Calculated properties

formula; system; functional; remark; core-level Zr 3d5/2 binding energy (from the vacuum level of the adsorbate-free surface, calibrated to one measured line) [eV]
hydroxylated (-111) surface of monoclinic ZrO2 with 4.5 bridging OH groups per nm²; "surface Zr atom (bonded to 6 O, and to N of the adsorbate; 1.2 Å below the adsorbate-free surface's top heavy atom) beside intact adsorbed SiMe3(NHSiMe3), coverage 0.75 per nm²"; PBEsol ΔSCF on r²SCAN+rVV10 geometries; "its lab check passed, but had no case like this; its calibration, in a metal, may not carry over; a bond of the surface opens; less sure for a transition metal in a compound"; 186.00
(101) surface of α-cristobalite SiO2 with a single-silanol density of 4.9 nm⁻²; "Zr atom (in Cl3H2HfO3Zr; bonded to 2 O and 3 Cl) of the adsorbed product of the step Hf-O-H* + ZrCl4 → Hf-O-ZrCl3* + HCl (earlier: HfCl4 binds at O-H and loses Cl as HCl, then H2O replaces the grafted group's Cl with OH, releasing HCl (three times)), coverage 0.61 per nm²"; r²SCAN ΔSCF on r²SCAN+rVV10 geometries; "its lab check passed, but had no case like this; its calibration, in a metal, may not carry over; the product may have lower forms; less sure for a transition metal in a compound"; 188.20
β-Si3N4(0001) with 6.0 NH2 and 6.0 NH per nm²; "Zr atom (in Cl2H2NZr; bonded to N and 2 Cl, and to 4 N of the surface) of the adsorbed product of the step N-ZrCl3* + NH3 → N-ZrCl2(NH2)* + HCl (earlier: ZrCl4 binds at N-H and loses Cl as HCl), coverage 0.67 per nm²"; HSE06 ΔSCF on r²SCAN+rVV10 geometries; "its lab check passed, but had no case like this; its calibration, in a metal, may not carry over; the product may have lower forms; less sure for a transition metal in a compound"; 184.95